First-principles data

Task: estimate the r2SCAN+rVV10 result for hexagonal KAuTe(11-24) (P6_3/mmc, hexagonal).
Answer: E_vac − E_VBM 4.04 eV

Task: estimate the Meep, on r2SCAN with the gap of HSE06 result for brannerite-type copper metavanadate (C2/m, monoclinic) (gap: HSE06, wavelength: 193, period: 100, width: 30, height: 200).
Answer: wire-grid polarisation extinction ratio for 193 nm light 43.8 dB and TM transmittance of the wire-grid polarizer at 193 nm 17 %

Task: estimate the PBEsol, with HSE06's band energies result for cubic Cd3BeTe4 (P-43m, cubic).
Answer: relative contribution of acoustic modes to the resistivity of holes, to the nearest 5% 10 %, momentum scattering time of holes 29 fs, hole mobility along the highest-mobility axis (full matrix elements) 71 cm²/(V s), magnitude of the Seebeck coefficient at a hole concentration of 10¹⁸ cm⁻³ in that model 480 uV/K, hole density-of-states effective mass (HSE06 bands) 1.11 m_e and hole weighted mobility μ_w 84 cm²/(V s)

Task: estimate the DFT-r2SCAN result for orthorhombic calcium titanate (temperature: 300).
Answer: largest eigenvalue of κ_lat (r2SCAN, phonon BTE, T = 300 K) 3.63 W/mK, r2SCAN-BTE orientationally averaged lattice thermal conductivity at room temperature in the isotopically pure limit 3.36 W/mK, r2SCAN BTE 4ph share of heat-carrying phonon scattering at room temperature 19.8 %, mean free path above which phonons carry half of the heat at room temperature (Boltzmann transport, r²SCAN) 1.7 nm, a-axis lattice thermal conductivity at room temperature (r2SCAN, phonon BTE) 3.63 W/mK and lattice thermal cond. κ_latt ∥ b (T = 300 K, r2SCAN, Boltzmann eq.) 3.19 W/mK
Measurements on it find a thermal conductivity of 4.7 W/(m K) (298 K).

Task: estimate the DFT-r2SCAN result for monoclinic Ti4TaOs (C2/m, monoclinic).
Answer: modulus of elasticity in shear 73 GPa and Young modulus 190 GPa

Task: estimate the DFT-r2SCAN result for Y2ScN3 (P-3m1).
Answer: crystallographic density D_x 5.41 g/cm³, energy relative to competing phases 51 meV atom⁻¹ and cohesion energy 6.42 eV per atom

Task: estimate the DFT-r2SCAN result for rhombohedral Zn3InGaO6 (R3m, rhombohedral).
Answer: E_form -1.79 eV per atom

Task: estimate the AMSET without the carriers' screening of phonons (r2SCAN's bands fitted to HSE06's, with spin-orbit coupling) result for monoclinic Cu2SiSe3 (Cc, monoclinic).
Answer: POP share of the total hole scattering rate at 600 K (pure crystal) 90 %, AMSET p-type PF_best/PF_worst at 600 K and the optimal doping for the best axis 3.5, p-type PF_max (AMSET, best axis, 600 K) 40.5 μW/(cm K²), AMSET-predicted p-type electrical conductivity at a carrier density of 10¹⁹ cm⁻³ and T = 600 K 37 S/cm and AMSET carrier mobility at a p-type doping level of 10¹⁹ cm⁻³ and T = 600 K 23 cm²/(V s)

Q: What does DFT-r2SCAN give for A15 Ta3Au(110)?
A: The surface formation energy is 2.63 J/m^2.

Q: What does DFT-r2SCAN give for α-SnSe (Pnma)?
A: The electron-phonon coupling strength calculated with r2SCAN for 0.05 added electrons per atom is 0.56, the r2SCAN logarithmically averaged phonon energy ħω_log with 0.05 added electrons per atom is 9.0 meV, the superconducting critical temperature T_c at an electron doping of 0.05 per atom (anisotropic theory, r2SCAN) is 2.1 K and the r2SCAN superconducting T_c for n-type doping of 0.05 electrons/atom is 1.7 K.

Q: What does DFT-HSE06 give for tetragonal NaReO4 (sodium perrhenate) (I4_1/a, tetragonal)?
A: The computed VBM–CBM gap is 5.41 eV.

Task: estimate the r2SCAN+rVV10 result for Ba4GeP4 (P-43n).
Answer: crystallographic density D_x 4.41 g/cm³, energy relative to competing phases -5 meV atom⁻¹ and cohesion energy 4.17 eV per atom

Q: What does DFT-r2SCAN give for orthorhombic Sm3Mg4Ga4 (Immm, orthorhombic)?
A: The modulus of elasticity in shear is 47 GPa and the Young modulus is 112 GPa.

Task: estimate the r2SCAN+rVV10 result for tetragonal Zr2Zn(103) (I4/mmm, tetragonal).
Answer: surface formation energy 1.87 J/m^2

Task: estimate the DFT-HSE06 result for tetragonal CaAg2O4 (I4_1/a, tetragonal).
Answer: computed minimum direct energy gap 2.64 eV and computed E_gap with SO coupling 2.50 eV

Q: What does DFT-r2SCAN give for triclinic Li5NbO5 (P-1, triclinic)?
A: The crystallographic density D_x is 3.20 g/cm³ and the cohesion energy is 5.02 eV per atom.